Calculated properties

1. Cd4SSe2Te (P-4m2), at 4 GPa: GLLB-SC calculated minimum direct band gap 1.415 eV
2. InFeF6 (P-1), -1% uniaxial strain along [11-20]: PBEsol0 largest on-site spin moment 4.267 μ_B